First-principles data

Mg2Ga2S5 [P-3m1, No. 164] (+2% biaxial strain in the (0001) plane) was studied in BEEF-vdW, where its theoretical direct band gap equals 1.072 eV.
scheelite LuNbO4 [I41/a] was studied in PBEsol0, where its theoretical Eg equals 6.20 eV.